Calculated properties

Formula & Symmetry & Functional & Remark & Formation energy [eV/atom] \\
\hline
ordered Cd0.2Hg0.8S & R3m & PET-MAD-S 1.6 (machine-learned potential) & - & -0.35 \\
Si4C3Ge & P3m1 & r²SCAN & doubtful: it includes the strain energy of another functional's geometry & 0.06 \\